Crystal  Space group  Case  Theory  Remark  Result
fluorite AmO₂  -  -  HSE12s  -  largest spin moment on one atom 5.004 μB
barium strontium bismuth fluoride BaSrBiF₂  I4mm, #107  (100) slab, 8.2 Å thick  DFT (r2SCAN)  doubtful  density of states within about 0.2 eV of the Fermi level 0.329 states/eV per atom
hafnium titanium zirconium sulfide HfTiZr₂S₈  C2, #5  -  HSE06+D3  -  mean distance from Hf to its 6 nearest neighbours 2.524 Å; mean distance from Ti to its 6 nearest neighbours 2.438 Å
hafnium iron silicide Hf₂FeSi₂  C2/m, #12  neutral Heᵢ, 30-atom supercell, referenced to the pure elements  r2SCAN+SOC  doubtful: it includes the strain energy of another functional's geometry  defect formation energy 3.04 eV
CGe₂Si  R3m, #160  -  DFT (r2SCAN)  -  density of states within about 0.4 eV of the Fermi level 0.098 states/eV per atom
Ti2WAl  P4/mmm  (110) surface, 6.8 Å film  optB88-vdW  -  density of states within about 0.2 eV of the Fermi level 1.255 states/eV per atom
AsGa₅InN₅  Cm, #8  -  SG4  -  density of states within about 0.4 eV of the Fermi level 0.050 states/eV per atom
Ag₂FeO₈RbV₂  P3̄, #147  neutral Feᵢ, 42 atoms/cell  vdW-DF-C09  not the ground state  net spin moment of the cell 17 μB; largest spin moment on one atom 3.685 μB
SrLaAu₃ intermetallic  Cmcm, #63  (001) slab, 9.1 Å thick  r2SCAN+rVV10  -  work function 3.24 eV
Ag2La4HgSn  Pmmm  As substituting for Sn, 1 in 4  DFT (PBEsol)  -  substitution energy -0.89 eV
Cd3O2S  Cc  (010) surface, 5.7 Å film  DFT (PBEsol)  -  electron affinity 4.58 eV
IrCo₃Ag₃Cu intermetallic  P4̄m2, #115  neutral Ag_Ir, 32-atom supercell, referenced to the pure elements  DFT (PBEsol)  -  defect formation energy -0.73 eV
Zr₂MnCu intermetallic  P4/mmm, #123  -  DFT (PBEsol)  -  volume 16.2 Å³ per atom
Ga7P6Sb  R3m  neutral Ga-on-P antisite (site 2 of 6), 42-atom cell  DFT (r2SCAN)  doubtful: the moment doesn't fit the electron count, so bands are partly filled on this k-mesh  net spin moment of the cell 0.750 μB; largest spin moment on one atom 0.072 μB
Y8CP3S4  R-3m  Lu substituting for Y (next to 1 C, 2 P and 3 S), 1 in 16  MACE-MPA-0 (machine-learned potential)  -  substitution energy 0.13 eV
HfSSe₉Sn₄  -  atomically thin sheet  DFT (LDA)  doubtful  electron affinity 5.85 eV
scandium platinum aluminum silicide Sc₂Pt₄AlSi  Amm2, #38  (010) slab, 8.8 Å thick  hybrid DFT (HSE06)  -  work function 4.12 eV
indium vanadium oxide InVO₄  Pnc2, #30  neutral In_V, 24 atoms/cell  DFT (PBEsol)  -  net spin moment of the cell 2 μB; largest spin moment on one atom 0.212 μB
MgLaPd₂Al intermetallic  P4/nmm, #129  (100) slab, 10.7 Å thick  r2SCAN+rVV10  -  work function 3.54 eV
Au  Fm3̄m, #225  Zr_Au, substitution level 1/27  hybrid DFT (HSE06)  doubtful  substitution energy -1.37 eV
D019 Al₃Y  P6₃/mmc, #194  -  DFT (PBEsol)  -  density of states within about 0.4 eV of the Fermi level 0.343 states/eV per atom
titanium bismuth selenide TiBiSe₂  P6̄m2, #187  (112̄0) slab, 3.5 Å thick  hybrid DFT (HSE06)  doubtful  net moment 0.27 μB per atom
BrCa₄IN₂(112̄0) surface  R3̄m, #166  5.6 Å thick  DFT (r2SCAN)  -  surface energy 0.85 J/m²
Li₄BaBi₂ intermetallic  R3̄m, #166  (101̄0) slab, 7.0 Å thick  HSE12  doubtful: it includes the strain energy of another functional's geometry  surface energy 0.70 J/m²
KSr2RuO5  Immm  (010) surface, 9.1 Å film  DFT (r2SCAN)  not the ground state  net moment 0.31 μB per atom
ZrTeHI  R3m  sheet, 2 layers  DFT (r2SCAN)  doubtful  electron affinity 2.74 eV
ordered MoSe₁.₅Te₀.₅  P6̄m2, #187  Cl_Te, substitution level 1/6  r2SCAN+D3(BJ)  doubtful  net spin moment of the cell 0.251 μB; largest spin moment on one atom 0.057 μB
SrScCuTe3  P21/m  -  HSE03  -  calculated widest gap near the Fermi level 0.767 eV; calculated gap between filled and empty levels 0.767 eV
aluminum silicide Al₅Si  P6̄2m, #189  (101̄0) slab, 12.7 Å thick  hybrid DFT (HSE06)  doubtful  density of states within about 0.2 eV of the Fermi level 0.367 states/eV per atom
indium gallium aluminum antimonide In₃Ga₃Al₂Sb₈  Cm, #8  neutral Fᵢ, 48-atom supercell, referenced to the pure elements  rMS-RPBEl  doubtful: it includes the strain energy of another functional's geometry  defect formation energy -1.93 eV
Sr₆Zn₅Al intermetallic  Cmmm, #65  (010) slab, 16.2 Å thick  DFT (r2SCAN)  -  work function 2.76 eV
niobium vanadium carbide Nb₂VC₂  C2/m, #12  -  r2SCAN+D3(BJ)-ATM+SOC  -  volume 12.1 Å³ per atom